## Zn diffusion along the coincidence interface of Ru(0001) with Si-terminated 3C-SiC(111), 4:3 surface unit cells, twist angle 30°, in-plane strain in SiC of 1.4% and 1.4%
RPBE results
remark: the same calculation in r2SCAN missed its lab check; an idealized interface
activation energy for migration of the Zn–vacancy pair on Ru sites along [2-1-10]: 1.69 eV
activation energy for migration of the Zn–vacancy pair on Ru sites along [01-10]: 1.69 eV
zinc interstitial or interstitialcy migration barrier in the [2-1-10] direction: 1.19 eV
zinc interstitial or interstitialcy migration barrier in the [01-10] direction: 1.19 eV